Ga4AlN4As (Imm2)
functional: LDA
E_f: -0.8 eV/atom

Ca₃AlN (Pm3̄m)
functional: HSE
incompressibility: 53 GPa

La2Zn2GeSn (P-6m2)
functional: GGA-PBEsol
elastic stiffness constant C33: 95.25 GPa
elastic stiffness constant C44: 54.08 GPa
unscreened plasma energy averaged over polarisation directions: 3.404 eV
ab-plane unscreened plasma frequency: 3.706 eV
c-axis Drude plasma frequency: 2.699 eV
bulk resistivity × MFP, directional mean: 16.78 10⁻¹⁶ Ω m²

NaAgGa₂S₄ (I4̄2m)
functional: r2SCAN+D3(BJ)
electron band mass: 0.23 m₀

Y₃Pt₂Ga (P4/mmm)
functional: GGA-PBEsol
elastic stiffness constant C33: 127.0 GPa
elastic stiffness constant C44: 43.00 GPa
Voigt-Reuss-Hill Poisson ratio ν_VRH: 0.327
polycrystalline longitudinal sound velocity: 3.925 km/s
vt (polycrystal): 1.990 km/s
Debye temperature from elastic constants: 240.3 K

Ta₆AgAu₃ (Amm2)
functional: r2SCAN+SOC
mean density of states in a window of roughly ±0.2 eV centred on EF: 0.578 states/eV per atom

Nb₂TiSiC₄ (P3m1), sheared by +3% between the [11̄00] and [0001] axes
functional: PET-OMat-S (machine-learned potential)
wavenumber of the lowest-lying optical phonon at the Brillouin zone centre (negative if imaginary): 71.30 1/cm

ordered Ba₀.₅Sr₀.₅Ge₂As₂ (P2/m)
functional: LDA
atomic volume: 23 A^3/atom

PbSn (Pmma)
functional: WC
atomic volume: 39 A^3/atom

VIrSi (F-43m)
functional: GGA-PBEsol
wavenumber of the lowest-lying optical phonon at the Brillouin zone centre (negative if imaginary): 255.8 1/cm
Tr(κL)/3 at room temperature: 45.46 W m-1 K-1
average lattice thermal conductivity of the isotopically pure crystal at room temperature: 46.07 W m-1 K-1

CoPtNi2N (P4/mmm)
functional: M06-SX
remark: not the ground state; doubtful
maximum site-projected spin moment: 2.362 μ_B

BaCuSnGe₂ (I4mm)
functional: AM05
E_f: -0.4 eV/atom

V2TaWGe8 (P-1)
functional: HSE12
computed bandgap energy: 0.0 eV

Ca3Sc4O9 (R-3)
functional: GGA-PBEsol
elastic stiffness constant C13: 73.92 GPa
elastic stiffness constant C33: 297.7 GPa
elastic stiffness constant C44: 47.80 GPa
Voigt-Reuss-Hill Poisson ratio ν_VRH: 0.303
polycrystalline longitudinal sound velocity: 8.019 km/s
vt (polycrystal): 4.265 km/s

HgGa₂S₂Se₂ (C2)
functional: r²SCAN
εs: 12

ordered Ga₀.₅In₀.₅S (R3m), lattice fixed to that of ScInS₂
functional: B3PW91
remark: doubtful: a control may not isolate what it is meant to, or may not be quite as described
computed bandgap energy: 1.0 eV